| crystal | case | theory | remark | added area-specific resistance vs. the undoped boundary [fΩ m²] | area-normalized resistance [fΩ m²] | average probability of electron reflection [%] | Landauer conductance per unit area [×10¹⁵ S/m²] |
|---|---|---|---|---|---|---|---|
| Al segregated to the Σ11 (332)[1-10] symmetric tilt GB in face-centred cubic Cu | Cu-site substitution, solute areal density 0.83 nm⁻² | r2SCAN + Landauer transport | this method missed its lab check on pure metals' clean boundaries; may not be converged | 0.001 | 0.183 | 17.1 | 0.9302 |
| N interstitial at the Σ5 (210)[001] symmetric tilt GB of CsCl-structured NiAl | areal solute density 5.45 atoms/nm² | r2SCAN + Landauer transport | this method missed its lab check on pure metals' clean boundaries; the solute changed the boundary's structure; may not be converged | 0.984 | 1.80 | 64.7 | 0.3593 |
| Ti at the Σ5 (310)[001] symmetric tilt grain boundary in fcc Ir | substituting for Ir, 1.07 solute atoms per nm² | PBEsol + Landauer transport | the same calculation in r2SCAN missed its lab check on pure metals' clean boundaries; may not be converged | 0.055 | 0.839 | 63.3 | 0.7549 |
| Ta substituting for Si at the (011) twin boundary in C54 TiSi2 | 3.53 solute atoms per nm², with a the shortest axis and c the longest | PBEsol + Landauer transport | the same calculation in r2SCAN missed its lab check on pure metals' clean boundaries; may not be converged | 0.897 | 1.68 | 50.6 | 0.3014 |
| N at the symmetric tilt GB in hcp Ru with boundary plane (11-22) and tilt axis [1-100] | interstitial dopant, areal concentration 4.23×10¹⁸ m⁻² | LAK + Landauer transport | the same calculation in r2SCAN missed its lab check on pure metals' clean boundaries; may not be converged | 0.148 | 0.542 | 47.7 | 0.8802 |
| substitutional S on the Ru site at the Σ7(321)[-111] symmetric tilt grain boundary in CsCl-type RuAl | areal solute density 1.0 atoms/nm² | r2SCAN + Landauer transport | this method missed its lab check on pure metals' clean boundaries; may not be converged | 0.090 | 1.21 | 62.3 | 0.5161 |
| Ti at the Σ11 (332)[1-10] symmetric tilt grain boundary in bcc Mo | substituting for Mo, 4.3 solute atoms per nm² | LAK + Landauer transport | the same calculation in r2SCAN missed its lab check on pure metals' clean boundaries; the solute hardly binds there; the solute's site lies off the boundary plane; may not be converged | -0.023 | 0.934 | 51.9 | 0.5562 |
| Zn_Co substitution at the Σ11 (113)[1-10] STGB in CaF2-type CoSi$_2$ | areal solute density 1.07 atoms/nm² | LAK + Landauer transport | the same calculation in r2SCAN missed its lab check on pure metals' clean boundaries; may not be converged | 0.47 | 2.53 | 66.8 | 0.2636 |